We ran DFT (PBE) on orthorhombic TiNiSi (space group Pnma) and found that its density of states within about 0.4 eV of the Fermi level is 0.526 states/eV per atom. When ordered Ta0.5Nb0.5N (space group Cm) (+2.4% uniaxial deformation along [001]) is calculated with revPBE, the density of states within about 0.4 eV of the Fermi level is 0.129 states/eV per atom.